Computed values

At the rev-vdW-DF2//r2SCAN+rVV10 level, the reaction F* + SiMe3* → SiMe3F (ligand's removal by a reducing agent's fragment; following SiMe3F → SiMe3* + F*; the grafted Si is bonded to one Pt of the surface) on clean Pt(111) (1.07 nm² simulation cell) (remark: not checked against measurements; its electronic state is in doubt) shows a net reaction energy to the desorbed, separated products of -0.52 eV, a reaction energy with products still adsorbed of -0.94 eV and an energy needed to release the adsorbed product into the gas phase of 0.41 eV.
According to DD-RSH-CAM, a Pd interstitial in cubic lanthanum oxide (Ia-3) (remark: a lower state may be missing; the guest may have taken a host atom's site; less sure for a partly filled d or f shell; r2SCAN misplaces the host's 4f levels; the host's gap may be too wide; this method missed its lab check) has an ε(2-/0) − E_v of 5.18 eV, an E_c − ε(2-/0) of 1.04 eV, an ε(3-/2-) − E_v of 5.69 eV and an E_c − ε(3-/2-) of 0.53 eV.
According to DD-r2SCAN, a N vacancy neighboring a substitutional Be impurity at the Ga site in wurtzite gallium nitride (lowest-energy configuration for each charge state) (remark: not checked against measurements) has a trace of the relaxation volume tensor for q = +2, E_F at the VBM of 3.2 Å3, a charge-state +2 relaxation volume, Fermi level pinned to the conduction band edge of 15.2 Å3, a formation energy shift per percent of tensile biaxial (001) strain, q = +2, at E_F = E_V of -150 meV/%, a strain derivative of the defect formation energy for uniaxial stress along [100] (tensile strain positive), charge state +2, E_F at the VBM, minimum over defect orientations of -64 meV/% and a max ∂E_form/∂ε for [100] uniaxial stress, tension positive, maximum taken over orientations, charge state q = +2, ε_F = VBM of -24 meV/%.
At the r2SCAN-D4/SMD//B3LYP-D4 level, the aqueous reaction of HF with GeF3-NH2 (a model cluster for the oxidised surface of germanium nitride) that breaks the Ge–N bond (associative pathway, 3 additional explicit waters, etchant concentration 1 mol/L) (remark: this method missed its lab check; no saddle was found, so a constrained structure stands in for it) shows a ΔG‡(TS1) relative to separated reactants (Ge–F formation + 2 H transfers, 25 °C) of 29.1 kJ mol⁻¹.
At the r2SCAN+rVV10 level, Pca2₁ ZrO2 with 6.25% Ga on cation sites, compensated by vacancies on 1.56% of O sites ((111) epitaxial film, biaxial strain of +2%, alloy modelled by one Zr30Ga2O63 SQS, spatially uniform switching by oxygen transit through the metal planes, via Pbcm) shows an average displacement of the anions with respect to the cations of 0.853 Å and an average dynamical charge per anion along the switching path of -2.02 e.
At the PBEsol on r2SCAN geometries level, Ag migration by the vacancy mechanism in Os (P63/mmc) (on Os's site, paired with a vacancy of Os) (remark: not checked against measurements) shows a migration energy in the (001) plane of 3.22 eV, an upper bound on the 3D migration barrier of 3.40 eV, a highest transition-state energy among the impurity hops, referenced to the ground-state impurity–vacancy complex of 1.63 eV and an E_b(solute–vacancy), with E_b > 0 for attraction of 0.55 eV.
At the ωB97M-V//r2SCAN+rVV10 level, the reaction Zr* + 4 F* + 2 HBr(g) → Zr vacancy + ZrF2Br2(g) + 2 HF(g) at a top Zr atom (originally bonded to 6 F; already out on the surface, 6.4 Å from its lattice site) on fluorine-terminated m-ZrO2(-111) with a F surface density of 18.0 nm⁻² (surface: rebuilt, cell area: 1.33 nm²) (remark: r2SCAN+rVV10 missed its lab check on which materials etch; the surface has many rebuilt forms, and lower ones may exist; the surface is metastable, as it has a lower form) shows an energy change of the overall reaction per etched atom of 2.96 eV.
At the optB88-vdW//rev-vdW-DF2 level, the reaction Ti(N(CH3)2)3(Cp)* → Ti(N(CH3)2)2(Cp)* + N(CH3)2* on Si-terminated C54-TiSi2(111) precovered with 3.3 N(CH3)2 per nm² (periodic surface cell of 1.82 square nanometres) (remark: the same calculation in rev-vdW-DF2 missed its lab check on clean surfaces' barriers; it binds differently on the clean surface) shows a transition-state destabilisation relative to the clean surface, both energies referenced to the gas (positive = less stable) of 1.45 eV.
According to ωB97M-V//ωB97X-D3(BJ), gaseous Ni(OH)(dmap) (name: (1-dimethylamino-2-propoxo)(hydroxo)nickel) (remark: not checked against measurements) has an adiabatic ionisation energy of 8.12 eV, an EA_v of 0.22 eV, an EA_ad of 0.59 eV and a vertical detachment energy (VDE) of the anion of 1.02 eV.
At the LC-ωPBE-D3(BJ)/SMD//B3LYP-D4 level, the aqueous cleavage of the Si-O bond of Si-OH at a corner of the cube Si8O12, whose other corners bear H (a cluster model of SiO2) by water (associative pathway in pure water, 3 extra explicit H2O) (remark: this method missed its lab check) shows an effective activation Gibbs energy at 25 °C (maximum rise above the lowest preceding minimum, reactants included) of 93.1 kJ mol⁻¹ and a log10 of the Eyring rate constant per bond (s⁻¹) in pure water at 25 °C of -3.5.
At the DFT-PBEsol level, H diffusion along the Σ7 (321)[-111] symmetric tilt grain boundary in bcc Mo (remark: the same calculation in r2SCAN missed its lab check) shows a H interstitial migration barrier along [-111] of 0.19 eV and a H interstitial migration barrier along [1-45] of 1.01 eV.
At the optB88-vdW//rev-vdW-DF2 level, the dissociation of adsorbed Al(C2H5)3 into adsorbed Al(C2H5)2 and C2H5 on the Al/Sc-terminated Al3Sc(111) surface bearing 2.5 cyclopentadienyl (Cp) per nm² (periodic surface cell of 2.03 square nanometres) (remark: the same calculation in rev-vdW-DF2 missed its lab check on clean surfaces' barriers; the surface itself rearranges) shows an intrinsic activation energy of the surface step, from the adsorbed reactant of 0.33 eV.
At the RPBE on r2SCAN geometries level, interstitial W in amorphous Ni55W45 (relaxed from the largest voids, site-averaged) (remark: not checked against measurements; a learned potential made the glass) shows an E_sol vs. bulk W of 1.11 eV and a saddle-point solution energy of the lowest-barrier hop vs. bulk W of 2.90 eV.
According to r2SCAN+rVV10, the band of the C-C stretch of CH3 bonded to C (mixed with the rock of CH3 bonded to C; the higher in wavenumber of 2 such; one mode per cell) at the reacting site after the step N-H* + Hf(NEtMe)4 → N-Hf(NEtMe)3* + HNEtMe on Si(100)-(2×1), with one NH2 and one H on each dimer, and every NH2 on the same side of the row (1.2 nm² cell) (remark: not checked against measurements; the product may have lower forms) has a surface-normal component of the infrared intensity per cell of 4.2 km/mol.
At the PBEsol on HSE06 geometries level, Mg on Al's site next to N on O's site in α-Al2O3 (R-3c) (charge 0, spin 1, about C1 symmetry, nucleus: Al with 5 O at 1.80 to 1.94 Å and 1 N at 2.25 Å, 2.25 Å from the atom with the most spin) shows a ²⁷Al C_Q of 3.73 MHz and a Voronoi spin population of the atom of 0.017 electrons.
At the HSE06 ΔSCF on r2SCAN geometries level, an O atom (neighbours Ga at 1.78 Å (which has 4 O), Ga at 1.81 Å (4 O); 3.04 Å from the defect) at an O vacancy with one H 2.5 Å away (charge -1; as H on metal; the missing O was bonded to 3 Ga; the metals nearest to the vacant site are Ga at 1.1 Å, Ga at 1.6 Å, Ga at 2.5 Å, Ga at 3.1 Å and Ga at 3.4 Å) in amorphous-phase Ga2O3 (remark: not checked against measurements; a learned potential made the glass; metals trap two of the electrons; without the cell's charged background, about 0.2 eV higher per unit of positive charge) shows a core-electron binding energy shift ΔCEBE of O 1s from the O mean in the defect-free film of -0.91 eV.
According to DD-r2SCAN, a substitutional Sc impurity at the Ti site in anatase titanium dioxide (net magnetization 0 μB (q = +1), 1 μB (q = 0)) (remark: the same atoms are lower as another defect; the spin is unsure; may be a broken-symmetry spin state; the host itself traps this carrier about as well) has an ε(0/+) − E_v of 0.89 eV and a donor ionization energy (0/+) of 3.08 eV.
At the dielectric-dependent r2SCAN hybrid on r2SCAN geometries level, substitutional B on the Ga site at the Ga core of a Lomer dislocation in gallium arsenide (F-43m) (Burgers vector 1/2⟨110⟩, line along ⟨110⟩, glide plane (001), core structure: 5/7 ring, one defect per 16.0 Å of line) (remark: the same calculation in r2SCAN missed its lab check in Si; the crystal between the cell's cores is strongly sheared) shows an E_b to the dislocation (q = 0, E_b > 0 attractive) of 1.12 eV.
According to r2SCAN+rVV10, a supported Bi_6 cluster on bare ZrN(100) (lowest-energy isomer identified, without surface reaction) (remark: this method missed its lab check; the flat form isn't level) has a −E_form per atom of the adsorbed cluster, relative to isolated adatoms (positive = stable) of -0.06 eV, an energy released per atom on forming the adsorbed cluster from free gas-phase atoms (positive if exothermic) of 2.93 eV, a fragmentation energy into adsorbed clusters of 4 and 2 atoms of -0.02 eV and a fragmentation energy into adsorbed clusters of 3 and 3 atoms of 0.11 eV.
At the LAK on r2SCAN geometries level, a Zn atom (bonded to 5 O; to 4 O without the defect; 3.88 Å from the defect) at an O vacancy (charge 0; the missing O was bonded to 1 In, 1 Ga and 1 Zn; nearest metals Zn at 1.5 Å, In at 1.6 Å, Ga at 2.6 Å, Ga at 3.3 Å and In at 3.7 Å) in amorphous InGaZnO4 cooled from the melt at 3 K/ps (remark: such values missed their lab check; a learned potential made the glass) shows a ⁶⁷Zn C_Q of 9.6 MHz.
At the r2SCAN on HSE06 geometries level, N on a lattice site neighboring Mg on a lattice site in carbon (Fd-3m) (charge +1, spin 1, about C3v symmetry, nucleus: C with 3 C at 1.48 to 1.49 Å and 1 Mg at 1.87 Å, with the most spin, mean of 3 alike) (remark: in a test radical the isotropic part was over 25% off the all-electron value) shows a ¹³C isotropic hyperfine parameter a_iso of 36.6 MHz and a dipolar ¹³C hyperfine coupling constant T (A∥ = a_iso + 2T) of 24.6 MHz.
At the r2SCAN-D4/SMD//B3LYP-D4 level, the NH3-assisted Si-Ge hydrolysis step in aqueous etching of SiGe (modeled by the SiH2(OH)-GeH3 cluster) (associative pathway, 3 additional explicit waters, etchant concentration 1 mol/L) (remark: this method missed its lab check) shows a Gibbs free energy of the product complex relative to the separated reactants at 25 °C of -67.5 kJ mol⁻¹.
According to hybrid DFT (HSE06), a H interstitial neighboring a substitutional vanadium impurity at the Si site in 4H-silicon carbide (P63mc) (4H polytype, charge -2, spin 1, on the quasi-cubic site of Si, about Cs symmetry, nucleus: H with 1 V at 1.70 Å and 3 Si at 1.86 to 1.87 Å, part of the defect, 1.7 Å from the atom with the most spin) has a smallest-magnitude principal value of the ¹H hyperfine tensor of 8.60 MHz, a median-magnitude eigenvalue of A(¹H) of -33.5 MHz and a ¹H principal hyperfine coupling constant (largest in magnitude) of -33.5 MHz.
At the LAK on r2SCAN geometries level, an O atom (bonded to 1 In and 3 Zn; 3.31 Å from the defect) at an O vacancy holding one H (charge +1; as H on metal; the missing O was bonded to 2 In and 2 Zn; nearest metals Zn at 2.0 Å, In at 2.1 Å, Zn at 2.1 Å, In at 2.5 Å and Zn at 2.9 Å) in amorphous In-Zn oxide (In:Zn = 1:2) (remark: such values missed their lab check; a learned potential made the glass) shows a ¹⁷O NMR quadrupolar coupling parameter C_Q of -1.65 MHz.